Computed values

otherwise H-covered Si(110), band of the Si-H stretch of SiH bonded to three Si (3 modes per cell) at the reacting site before the step Cl* + H* → HCl(g) (at two bonded surface atoms (Si-Cl and Si-H)), 1.3 nm² cell by r2SCAN+rVV10 → position of the band's lowest-lying mode in the harmonic approximation 2152 cm-1, highest harmonic frequency in the band 2175 cm-1